- Rb2TeSeS4 [P1], -1.2% uniaxial strain along [001]: r²SCAN average electron effective mass 0.85 m₀